DFT results

reaction Ru(Me-amd)2* + O* → Ru(CH3NC(CH2)NCH3)(Me-amd)* + OH* on Ru(10-11), Me-amd: N,N'-dimethylacetamidinate / rev-vdW-DF2 (remark: this method puts whole depositions too far uphill) / reaction energy with each species adsorbed separately: 0.14 eV
BHF2(ads) → BHF(ads) + F(ads) on the Mo(321) surface / rev-vdW-DF2 (remark: not checked against measurements) / reaction energy with each species adsorbed separately: -0.96 eV